K3CeU3S8 (R-3m); r2SCAN+rVV10; Ce-site μ_spin magnitude (incl. SOC) 0.98 μB; U-site μ_spin magnitude (incl. SOC) 2.22 μB; total spin magnetization with SOC 8.65 μB per formula unit